Computed values

| Formula | Case | Method | Remark | ΔE_ads, reactive, from the gas phase (exothermic < 0) [eV] |
|---|---|---|---|---|
| OH on GaN(10-10) with every top Ga capped by one NH2 and every top N capped by one H | coverage 1.01 per nm², reacted: its O on 1 Ga, H2N came loose from the slab, and in the surface 1 Ga-N bond opened | RPBE-D3//r2SCAN+rVV10 | not checked against measurements; other products may be lower | -1.33 |
| aniline adsorbed on chlorinated α-Al2O3(0001), with 5.1 terminal Cl and 5.1 bridging OH per nm² | coverage 0.73 per nm², reacted: C6H8N (with H from the surface, unbound) | RPBE-D3//r2SCAN+rVV10 | not checked against measurements; other products may be lower | -1.59 |